According to PET-MAD-S 1.6+D3(BJ) (machine-learned potential), InN₂Y [P4/nmm, no. 129] (-1.6% uniaxial strain along [110]) has a mean atomic volume of 13.4 Å^3/atom.
According to PET-OMat-S (machine-learned potential), VNbO4 [P-4m2] has a mean atomic volume of 10.5 Å^3/atom.